formula  space group  system  functional  cell volume per atom [Å3/atom]
tetragonal VNi6Si  P4/mmm  +1.6% uniaxial strain along [100]  DFT-PBEsol  10.6